Simulation summary

Q: What does B3LYP-D4/C-PCM give for the third transition state in the aqueous cleavage of the Al-P bond of Al(OH)2(H2O)-PH2 (a cluster model of AlP) by HCl (3 further explicit waters, etchant at 1 mol/L, its parts already together, a path on which the metal first binds the new group; at this point: Al-P breaks)?
A: The d(Al–P) for the bond to the leaving group is 2.990 angstrom and the imag. freq. (abs. value) is 72 1/cm.